Computed values

| crystal | case | theory | remark | result |
|---|---|---|---|---|
| α-cristobalite SiO2(101) with 4.9 single silanols per nm² | Y atom (bonded to 15 C, and to O of the surface) of intact adsorbed Y(MeCp)3, coverage 0.61 per nm² | r2SCAN ΔSCF on r2SCAN+rVV10 geometries | not checked against measurements; less sure for a transition metal in a compound | core-level Y 3d5/2 binding-energy shift (relative to Y bonded to 15 C in gaseous Y(MeCp)3) -0.33 eV; initial-state part of the Y 3d5/2 shift (relative to Y bonded to 15 C in gaseous Y(MeCp)3) 0.23 eV; final-state (screening) part of the Y 3d5/2 shift (relative to Y bonded to 15 C in gaseous Y(MeCp)3) -0.56 eV |
| bixbyite-phase Y₂O₃(111) after hydroxylation, with 3.1 OH/nm² in bridging positions | surface Y atom (bonded to 5 O, and to 2 C of the adsorbate; 1.6 Å below the adsorbate-free surface's top heavy atom) beside the adsorbed product of the step OH* + aniline → NHPh* + H2O, adsorption density 0.52 nm⁻² | HSE06 ΔSCF on r2SCAN+rVV10 geometries | its lab check passed, but had no case like this; the product may have lower forms; less sure for a transition metal in a compound | core-level Y 3d5/2 binding-energy shift (relative to the substrate's own line) 0.22 eV |
| gaseous tris(ethylcyclopentadienyl)yttrium (Y(EtCp)3) | Y atom (bonded to 15 C), isolated molecule | PBEsol ΔSCF on r2SCAN+rVV10 geometries | its lab check passed, but lacked some of these elements; less sure for a transition metal in a compound | core-level Y 3d5/2 binding-energy shift (relative to Y bonded to 15 C in gaseous YCp3) -0.37 eV |